Computed values

wurtzite AlN (space group P63mc), P on N's site, neutral, 1e20 defects/cm³, averaged over directions | PBEsol (partly with r2SCAN force constants) + T-matrix and Boltzmann transport (remark: the same calculation in r2SCAN missed its lab check) | lattice thermal conductivity κL at 300 K in the mass-only approximation for defect scattering: 266 W m-1 K-1 | κL (300 K, defect IFC perturbation only): 183 W m-1 K-1
VN (space group P-6m2, no. 187), Al_{N} | RPBE on r2SCAN geometries (remark: not checked against measurements; a structure wasn't relaxed in its final electronic state) | heat of solution of aluminum (references: bulk Al, N2): 8.53 eV
the 180° domain wall on (010) in polar orthorhombic (Pca21) Hf0.857La0.071Ta0.071O2, with the tetragonal pattern reversed and the polar layers in register, which is locally Pbca, one random arrangement of 168 sites | r2SCAN on r2SCAN+rVV10 geometries (remark: not checked against measurements) | domain-wall energy: -40 mJ/m² | mean barrier for the wall to move one step, held flat (with oxygen crossing the cation plane): 292 mJ/m²
gas-phase dissociative electron attachment e⁻ + MoCp(allyl)(CO)2 → Mo(allyl)(CO)2 + Cp⁻ | ωB97M-V//ωB97X-D3(BJ) (remark: not checked against measurements; a ground state's spin is unsure) | minimum energy thermochemically required for the reaction at 0 K: 3.08 eV